According to DFT-r2SCAN, cadmium-doped c-BN (F-43m) (Cd on 1.56% of B sites, 1.3×10²¹ Cd atoms per cm³) (periodic dopant array, charge state q = 0, cell fixed to the undoped r2SCAN lattice, local symmetry -43m) (remark: not checked against measurements) has an average Cd nearest-neighbor distance of 1.926 angstrom, a shift of Cd away from its nominal lattice site of 0.00 angstrom, a magnetic moment per impurity atom of 1 μB and an average first-shell distance around the replaced atom in the undoped lattice of 1.563 angstrom.